First-principles data

r2SCAN+rVV10 gives ZnHgSe2 (P21/m, no. 11) an electron effective mass of 0.13 electron masses.
r2SCAN+D3(BJ) predicts that Na6H4ClF (C2/m, no. 12) has an electron effective mass of 0.52 electron masses.
PBEsol predicts that RuP4 (C2221) (on the lattice of FeP4) has an electron effective mass of 0.32 electron masses.
In the lab, WO3 (P21/c) shows an electron mass of 0.9 m_e (298 K, approximate value). mBJ gives WO3 (P-421m) (remark: doubtful) an electron effective mass of 0.47 electron masses.